First-principles data

Formula & Space group & Case & Functional & Remark & Result \\
\hline
triclinic CuWO$_4$ & - & substitutional Ca impurity at the W site ($\mathrm{Ca_{W}}$), 1 of 4 replaced & SOGGA & not the ground state & total spin moment per cell 0.000 μB; largest on-site spin moment 0.001 μB \\
YbHgSn & P6$_3$mc & (11-20)-oriented surface, d$_{slab}$ = 7.2 Å & HSE06 & doubtful & electron affinity (EA) 3.97 eV \\